Computed values

## amorphous HfO2 with 6.7 OH per nm², reaction O-[C4H12NSi]* + HfCp(NMe2)3 → O-Hf(C5H5)(NMe2)2* + [C4H12NSi]NMe2 (HfCp(NMe2)3 = (cyclopentadienyl)tris(dimethylamido)hafnium) at a full inhibitor layer of bis(dimethylamino)dimethylsilane (bound by SiMe2(NMe2)2 + H* → SiC4H12N* + C2H7N; 1.7 per nm²), 1.19 nm² cell
optB88-vdW//r²SCAN+rVV10 results
remark: not checked against measurements; a higher saddle may lie on the way; an unconfirmed saddle; one patch of a glass that a learned potential made; other bonds change too
transition-state level, with the zero of energy at the separated reactants: 1.04 eV
activation barrier relative to the adsorbed state: 2.05 eV

## amorphous InGaZnO4 (cooled at 270 K/ps), O atom (bonded to 1 In, 1 Ga and 2 Zn; 2.74 Å from the defect) at interstitial H (charge +1; as a hydroxyl; nearest metals In at 2.6 Å, In at 2.7 Å, In at 2.8 Å, Ga at 2.8 Å and Zn at 2.9 Å)
r2SCAN meta-GGA results
remark: not checked against measurements; a learned potential made the glass; includes a lasting rearrangement of the glass; without the cell's charged background, about 0.2 eV higher per unit of positive charge; with the core hole its sign may differ
initial-state contribution to the O 1s binding energy shift from the average over O atoms in the defect-free film: 0.59 eV
defect-induced initial-state shift in the O 1s binding energy of the same atom: 0.60 eV

## 3C-SiC [F-43m, #216], complex formed by a H interstitial and a Si monovacancy, 3C polytype, charge 0, spin 3/2, about C3v symmetry, nucleus: Si with 4 C at 1.85 to 1.90 Å, 1.85 Å from the atom with the most spin, mean of 3 alike
r²SCAN on HSE06 geometries results
remark: a state with opposed spins is lower; not HSE06's ground state
net unpaired spin inside the atomic Voronoi polyhedron: 0.006 electrons

## rutile TiO2 with 1 Ti replaced by Be and 2 interstitial hydrogen in a supercell of 8 formula units, most stable configuration found, fully relaxed cell, P1 symmetry, parent rutile axes a ≤ b, monodomain response at 0 K and fixed strain
DFT-LDA results
remark: the same calculation in r2SCAN+rVV10 missed its lab check; the rutile cell is partly reconstructed; the cell is polar, so this may be a frozen ferroelectric's response; undoped rutile TiO2 comes out much too soft
mean static dielectric constant ε0: 56.0
static k-value in the a direction: 48.5
εb(0): 65.2
c-axis static dielectric constant: 54.2

## amorphous Al2O3 surface at a coverage of 7.2 F atoms per nm², Hf atom (bonded to 4 Cl, and to F and O of the surface) of intact adsorbed HfCl4, adsorbed at an areal density of 0.90/nm²
HSE06 ΔSCF on r²SCAN+rVV10 geometries results
remark: its lab check passed, but had no case like this; one small patch, and a learned potential made the glass; the surface is metastable, as it has a lower form; its calibration, in a metal, may not carry over; at best metastable, as a reacted form is lower; less sure for a transition metal in a compound
Hf 4f7/2 XPS binding energy referred to the vacuum level of the surface before adsorption and calibrated to a single measured peak: 23.33 eV

## diamond cubic Si [Fd-3m], B on Si's site next to interstitial Li, charge 0, C3v symmetry
r2SCAN meta-GGA results
average distance between the defect B and its 4 neighbouring Si atoms in a supercell of 64 lattice sites sampled at a single k-point: 2.130 angstrom
d(Li–B) at the defect (64-atom host supercell, 1 k-point): 2.213 angstrom
total magnetic moment (spin contribution): 0 μB

## non-polar orthorhombic (Pbcn) Hf0.5Zr0.5O2 with Sn on 6.25% of the cation sites and uncompensated vacancies on 1.56% of the O sites, stress-free, one quasi-random Hf15Zr15Sn2O63 cell
HSE06 on r²SCAN+rVV10 geometries results
remark: not checked against measurements
calculated band gap Eg (counting any defect levels): 4.17 eV

## Ga,Sc-codoped polar orthorhombic (Pca2_1) ZrO2 with Ga on 6.25% and Sc on 6.25% of the cation sites and compensating vacancies on 3.12% of the O sites, unstressed, a single quasi-random Zr28Ga2Sc2O62 supercell, uniform P reversal in which polar and spacer layers trade places
DFT (PBEsol) results
remark: not checked against measurements; the polar phase is strongly distorted
polarization switching barrier: 43.8 meV per formula unit
energy difference between the reversed and initial states at fixed dopant positions: 41.6 meV per formula unit
Psp (half the switching charge along c): 40.7 μC cm⁻²

## amorphous Ga-Zn oxide (Ga:Zn = 1:2), O atom (bonded to 2 Ga and 1 Zn; 3.87 Å from the defect) at an O vacancy holding two H (charge +2; as one H on metal and a hydroxyl; the missing O was bonded to 2 Ga and 1 Zn; nearest metals Ga at 1.8 Å, Ga at 1.9 Å, Zn at 2.3 Å, Zn at 2.7 Å and Zn at 3.6 Å)
r2SCAN meta-GGA results
remark: such values missed their lab check; a learned potential made the glass
electric quadrupole coupling constant C_Q of the O-17 nucleus: 5.63 MHz
asymmetry parameter η of the electric field gradient tensor: 0.07

## layered hexagonal Al0.67Sc0.33N with Ge donors on 12.5% of the cation sublattice and compensating metal-site vacancies on 4.17% of it, flat layers imposed, zero stress, one Al24Sc16Ge6N48 special quasirandom structure (SQS)
r²SCAN+rVV10 results
effective CN of N: 4.2
average first-shell bond length of N: 2.002 angstrom

## amorphous In-Ga-Zn-O (In:Ga:Zn = 2:1:1), In atom (with a share of the trapped electrons; neighbours O at 2.04, 2.15, 2.28 and 2.29 Å; nearest metal In at 2.78 Å; 2.05 Å from the defect) at an O vacancy holding one H (charge -1; as H on metal; the missing O was bonded to 3 In and 1 Zn; nearest metals In at 2.0 Å, In at 2.1 Å, Zn at 2.3 Å, In at 2.5 Å and Zn at 3.3 Å)
r²SCAN ΔSCF results
remark: not checked against measurements; a learned potential made the glass; it may ionize in a larger cell; metals trap two of the electrons, and in HSE06 such forms are almost never as stable as charge +1; includes a lasting rearrangement of the glass; without the cell's charged background, about 0.2 eV higher per unit of positive charge
indium 3d core-level binding energy minus its mean value in the film without defects: -0.39 eV

## gas-phase dissociation Mo(NtBu)2H2⁺ → Mo(NtBu)H2⁺ + NtBu
ωB97M-V//ωB97X-D3(BJ) results
remark: not checked against measurements; the double hybrid and the other functionals disagree
0 K dissociation energy: 3.48 eV

## HF-assisted Si(OH)3-NHSiH3 + H2O reaction (aqueous Si–N cleavage, silicon nitride cluster model), 1 M etchant, 3 more waters treated explicitly, associative channel
B3LYP-D4/C-PCM results
remark: this method missed its lab check; ωB97M-V's Si-N barriers are far below those from measured etch rates
G(top) − G(bottom) at 25 °C for the two points that set the ωB97M-V barrier: 41.7 kJ mol⁻¹

## Rh(CH2CHCH2)(CO)2* + H* → Rh(CO)2* + CH3CHCH2* on Rh(211)
optB88-vdW//rev-vdW-DF2 results
remark: the same calculation in rev-vdW-DF2 missed its lab check; the saddle is only one stage's, and another may be higher; DFT didn't follow the whole path
ΔE‡ from the separately adsorbed reactants: 0.98 eV

## (0001) plane of low quartz (α-SiO2) with a silanol number of 9.7 OH/nm² (all geminal), ordered monolayer of the silanetriol C8H20O3Si (O-H* + R-Si(OH)3 → O-Si(OH)2R* + H2O, R = octyl), 2-molecule cell, 3.25 molecules/nm²
optB88-vdW on rev-vdW-DF2 geometries results
remark: this kind of calculation missed its lab check; such changes were mostly too negative; the silanes aren't cross-linked
WF shift vs. uncoated substrate (flat-band vacuum-level step): -0.40 eV

## intermetallic CuAuSn [I4/mmm, #139]
TASK results
remark: not checked against measurements
resistivity–mean free path product for transport along a, constant-λ approximation: 9.30 ×10⁻¹⁶ Ω m²
ρ₀λ product along c (constant mean free path approximation): 15.3 ×10⁻¹⁶ Ω m²
direction-averaged ρ₀λ product (constant mean free path approximation): 10.7 ×10⁻¹⁶ Ω m²

## Sc-substituted wurtzite GaN (50% cation-site substitution), zero stress, one Ga24Sc24N48 special quasirandom structure (SQS)
HSE06 hybrid DFT results
cell length a: 3.379 angstrom
lattice parameter c: 5.139 angstrom

## bare tungsten(110), (cyclopentadienyl)tris(dimethylamido)hafnium adsorbed on a full inhibitor layer of HCOOH (bound by HCOOH → CHO2* + ½ H2; 7.4 per nm²), less one molecule per cell,, cell footprint 1.48 nm²
rev-vdW-DF2//r²SCAN+rVV10 results
remark: not checked against measurements
energy of molecular adsorption, with negative values meaning bound: -0.86 eV

## Heusler Zn2AuCu, relaxed using the r2SCAN functional
r²SCAN + Boltzmann transport with a constant mean free path results
remark: this method missed its lab check; the lattice has imaginary phonons at 295 K in one or more functionals
1/(e·abs(mean RH)) at 295 K: 12.5 ×10²² cm⁻³
Hall mobility per nanometre of carrier mean free path (T = 295 K): 0.619 cm2/V·s

## BaTiO3(001) thin-film capacitor (polar tetragonal P4mm phase) with VN(001) electrodes at zero bias (short circuit), 17 cation planes thick, ending in BaO, rock-salt VN strained to fit the film, abrupt single-domain model, planes counted from the interface that the polarization points away from
r²SCAN+rVV10 results
remark: not checked against measurements
average Bader charge of the cations in cation plane 1: 1.50 e
average Bader charge of the cations in cation plane 2: 2.18 e
average Bader charge of the cations in cation plane 3: 1.56 e
average Bader charge of the cations in cation plane 4: 2.25 e
average Bader charge of the cations in cation plane 5: 1.56 e
average Bader charge of the cations in cation plane 6: 2.27 e

## amorphous In-Ga-Zn-O (In:Ga:Zn = 1:2:1), Zn atom (bonded to 4 O; 3.98 Å from the defect) at interstitial H (charge +1; as a hydroxyl; nearest metals In at 2.7 Å, Ga at 2.9 Å, In at 2.9 Å, Ga at 3.2 Å and Ga at 3.3 Å)
LAK on r²SCAN geometries results
remark: such values missed their lab check; a learned potential made the glass; includes a lasting rearrangement of the glass; the sign means little, as η is near 1
⁶⁷Zn quadrupole coupling constant (C_Q): 13.3 MHz

## wurtzite GaN with Li on 4.17% of the cation sites and Hf on 8.33% of the cation sites, stress-free, one quasi-random Ga42Hf4Li2N48 cell
DFT-LDA results
remark: not checked against measurements
k_t²: 3.1 %

## RuSi [Pm-3m], interstitial C, most stable site, C next to 2 Si and 4 Ru, C taken from CH4 with release of H2
r²SCAN+rVV10 on rescaled r²SCAN geometries results
remark: not checked against measurements
dissolution energy neglecting zero-point vibrations: 4.80 eV
energy of solution corrected for zero-point vibrations using r2SCAN frequencies: 4.26 eV

## the gas-phase dissociation CrO2 → CrO + O
r²SCAN-D4//ωB97X-D3(BJ) results
remark: not checked against measurements; the double hybrid and the other functionals disagree
0 K bond dissociation energy: 5.44 eV